Simulation summary

CdI3 (C2), Se substituting for I (site 2 of 4), 1 in 36 / HSE12s / calculated HOMO-LUMO energy gap ΔE_HL 1.483 eV / total magnetic moment per cell 1 Bohr magnetons / maximum site-projected spin moment 0.517 Bohr magnetons
CaAu2Al (R-3m), (11-20) surface, 8.9 Å film / r²SCAN+D3(BJ)-ATM (remark: doubtful) / average DOS within approximately ±0.2 eV of the Fermi level 0.583 states/eV per atom
intermetallic V3Ag2 (I4/mmm) / r²SCAN+rVV10 / average DOS within approximately ±0.4 eV of the Fermi level 0.765 states/eV per atom
intermetallic Ru4FeAl3 (P4/mmm), Co incorporated on the Fe sublattice, on 1 of 4 sublattice sites / optB88-vdW / average DOS within approximately ±0.4 eV of the Fermi level 0.714 states/eV per atom / spin polarisation of the electronic states near the Fermi level 6.81 % / total magnetic moment per cell 1.952 Bohr magnetons / maximum site-projected spin moment 2.284 Bohr magnetons
intermetallic Ag5Al3 (P-4m2) / r2SCAN / lattice parameter a 3.982 Å / unit-cell parameter c 8.262 Å
barium copper phosphide (Ba3Cu4P4) (P-3m1), B incorporated on the P sublattice (3-fold site), on 1 of 12 sublattice sites / r2SCAN / lattice parameter a 4.046 Å / unit-cell parameter c 16.79 Å / avg. dopant–NN distance (3 neighbors) 2.136 Å / volume change per atom -1.266 %
Bi2S2Se (Immm), (010) slab, 8.3 Å thick film / PET-MAD-S 1.6+D3(BJ) (machine-learned potential) / E_surf 0.43 J m-2
intermetallic RuRh3 (Pm-3m) / mBEEF / calculated E_g 0.00 eV
MgAg2InF7 (Imma), Tl substituting for In, 1 in 4 / HSE06 (remark: doubtful: it includes the strain energy of another functional's geometry) / substitutional energy 3.21 eV
MgCdZn2O4 (I-4), As substituting for O, 1 in 16 / SOGGA (remark: doubtful) / total magnetic moment per cell 0.316 Bohr magnetons / maximum site-projected spin moment 0.093 Bohr magnetons
D019 MoCo3 (P63/mmc), Ag substituting for Co, 1 in 18 / PET-OMat-S (machine-learned potential) / substitutional energy 2.06 eV
rubidium platinum telluride (Rb2PtTe2) (Immm) / PBEsol / ΔH_f -0.78 eV atom⁻¹
CrRh3 (P63/mmc) / PET-OMat-S (machine-learned potential) / ΔH_f -0.13 eV atom⁻¹
strontium rhodium cobalt silicide (SrRhCoSi2) (I-4m2), Ni incorporated on the Si sublattice, on 1 of 10 sublattice sites / HSE06 / average DOS within approximately ±0.4 eV of the Fermi level 0.310 states/eV per atom
LaNiCu2 (R3m), (11-20) surface, 4.1 Å film / PBEsol / work function φ 3.82 eV
tantalum nitride (Ta4N5) (I4/m), Pb incorporated on the Ta sublattice, on 1 of 16 sublattice sites / HSE06 (remark: doubtful: it includes the strain energy of another functional's geometry) / substitutional energy 7.85 eV
intermetallic YPt5Pd2 (Pbam) / HSE06 / average DOS within approximately ±0.4 eV of the Fermi level 0.691 states/eV per atom
intermetallic ZrNi6Al (P4/mmm), Zn incorporated on the Ni sublattice (next to 4 Al and 8 Ni), on 1 of 24 sublattice sites / r2SCAN / lattice parameter a 3.690 Å / unit-cell parameter c 7.023 Å / avg. dopant–NN distance (12 neighbors) 2.545 Å / volume change per atom 0.733 %
Pb2Cd2S3Te (P1), neutral F interstitial, 32-atom cell, from the pure elements / OFR2 (remark: doubtful: it includes the strain energy of another functional's geometry) / defect formation enthalpy ΔH_f -2.32 eV
zinc tantalum nitride (ZnTa2N4) (Fd-3m) / PBEsol / mean atomic volume 11.8 Å3/atom
MnCr2GeS6 (R3), neutral Cu at an interstitial site, supercell size: 30 atoms / r2SCAN / maximum host-atom displacement Δr_max 0.280 Å
intermetallic Ti3InAl2 (P4/mmm) / PBEsol / ΔH_f -0.35 eV atom⁻¹
Cd6SSe2Te3 (P-4m2) / DD-r²SCANH / calculated largest E_g near the Fermi energy 1.604 eV / calculated HOMO-LUMO energy gap ΔE_HL 1.604 eV
Sr2ZnPAs (Cmc21), (100) surface, 6.3 Å film / optB88-vdW / ionization potential (IP) 3.81 eV
BaCa4Pd5 (P4/mmm), Au substituting for Pd (13-fold site), 1 in 20 / r2SCAN / substitutional energy -0.58 eV
barium vanadium oxide (Ba2V2O7) (C2/m) / HSE06 / smallest interatomic separation 1.668 Å
cesium aluminum selenide (CsAlSe2) (Ama2) / N12-SX / calculated E_g 3.74 eV
TaNi3 (P63/mmc), Nb substituting for Ta, 1 in 6 / GAM / substitutional energy 0.16 eV
intermetallic PtNi2CuAl2 (P4mm) / PBEsol / ΔH_f -0.46 eV atom⁻¹
Ir3Se2Te4 (C2/m), (110) slab, 7.7 Å thick film / N12 / work function φ 4.72 eV
InBiO4 (Cmmm), Cl substituting for O (next to 2 Bi and 1 In), 1 in 16 / LDA (remark: doubtful: it includes the strain energy of another functional's geometry) / substitutional energy 0.94 eV
SrMg3La2 (P4/mmm), (110) surface, 11.3 Å film / PBEsol / E_surf 0.76 J m-2